Q: What does r2SCAN+rVV10 give for K3As2Te4 (space group C2/c, No. 15)?
A: The volume is 39.0 Å³/atom.

Task: estimate the r2SCAN meta-GGA result for LaYAl (space group I4mm, No. 107).
Answer: volume 29.3 Å³/atom

Q: What does r2SCAN meta-GGA give for Fe2ZrIn (space group Pmma, No. 51)?
A: The volume is 17.0 Å³/atom.

Task: estimate the r2SCAN+U+rVV10 result for RbNaCo2Cl8 (space group P1).
Answer: volume 26.2 Å³/atom

Task: estimate the r2SCAN meta-GGA result for Ca2C2At (space group C2/c, No. 15).
Answer: volume 23.4 Å³/atom

Task: estimate the r2SCAN+rVV10 result for La3Te4Br (space group Pnma, No. 62).
Answer: volume 32.3 Å³/atom

Q: What does r2SCAN+rVV10 give for PtTe2S6 (space group C2/m, No. 12)?
A: The volume is 23.9 Å³/atom.

Q: What does r2SCAN meta-GGA give for LaPtO3 (space group C2/m, No. 12)?
A: The volume is 13.6 Å³/atom.